We ran SevenNet-0 (machine-learned potential) on TiCo2NiSi4 (Pm) and found that its lowest zone-center optical phonon frequency (negative if imaginary) is 106.4 cm-1. When V5Al2C3 (R-3m) is calculated with GGA-PBEsol, the lowest zone-center optical phonon frequency (negative if imaginary) is 96.77 cm-1. When RuAgP (F-43m) is calculated with PET-OMat-S (machine-learned potential), the lowest zone-center optical phonon frequency (negative if imaginary) is 184.6 cm-1. We ran PET-OMat-S (machine-learned potential) on V3MoAl2C2 (P3m1) and found that its lowest zone-center optical phonon frequency (negative if imaginary) is 93.56 cm-1.